When Sr6Te3SeS2 (C2/m) (for T = 600 K) is calculated with r²SCAN+rVV10, the κL along a in a single 100 nm grain is 1.6 W/(m K), the intragrain lattice thermal conductivity along b for a grain size of 100 nm is 1.5 W/(m K) and the c-axis lattice thermal conductivity of a single 100 nm grain is 1.8 W/(m K).
When YBO3 (R-3c) (for T = 600 K) is calculated with r2SCAN, the κL along a in a single 100 nm grain is 3.0 W/(m K), the intragrain lattice thermal conductivity along b for a grain size of 100 nm is 3.0 W/(m K) and the c-axis lattice thermal conductivity of a single 100 nm grain is 2.6 W/(m K).
When the Ir-In compound IrIn3 (Pnma) (for T = 600 K) is calculated with r2SCAN (remark: metallic, and in good metals electrons carry most of the heat; the lattice part leaves out scattering by electrons, so may be too high), the κL along a in a single 100 nm grain is 0.87 W/(m K), the intragrain lattice thermal conductivity along b for a grain size of 100 nm is 1.1 W/(m K) and the c-axis lattice thermal conductivity of a single 100 nm grain is 0.87 W/(m K).
When durangite (NaAl(AsO4)F) (for T = 600 K) is calculated with r2SCAN, the κL along a in a single 100 nm grain is 3.0 W/(m K), the intragrain lattice thermal conductivity along b for a grain size of 100 nm is 2.9 W/(m K) and the c-axis lattice thermal conductivity of a single 100 nm grain is 2.4 W/(m K).
When LaYS3 (lanthanum yttrium sulfide) (P21/m) (for T = 600 K) is calculated with r2SCAN, the κL along a in a single 100 nm grain is 0.70 W/(m K), the intragrain lattice thermal conductivity along b for a grain size of 100 nm is 1.3 W/(m K) and the c-axis lattice thermal conductivity of a single 100 nm grain is 0.78 W/(m K).
When RhO(OH) (Pmn21) (for T = 600 K) is calculated with r2SCAN, the κL along a in a single 100 nm grain is 35 W/(m K), the intragrain lattice thermal conductivity along b for a grain size of 100 nm is 20 W/(m K) and the c-axis lattice thermal conductivity of a single 100 nm grain is 18 W/(m K).
We ran r2SCAN on CuVO3F (P-1) (at 600 K) and found that its κL along a in a single 100 nm grain is 3.5 W/(m K), its intragrain lattice thermal conductivity along b for a grain size of 100 nm is 2.4 W/(m K) and its c-axis lattice thermal conductivity of a single 100 nm grain is 3.4 W/(m K).
We ran r2SCAN on CaMg2P2 (P-3m1) (at 300 K) and found that its κL along a in a single 100 nm grain is 6.0 W/(m K), its intragrain lattice thermal conductivity along b for a grain size of 100 nm is 6.0 W/(m K) and its c-axis lattice thermal conductivity of a single 100 nm grain is 5.0 W/(m K).